Calculated properties

formula; symmetry; case; functional; mean distance from the doped site to its 6 nearest neighbours [Å]; change in volume per atom [%]
MgO2; Pa-3; silicon-for-magnesium substitution (SiMg), 1 of 8 replaced; DFT-r2SCAN; 1.817; -1.036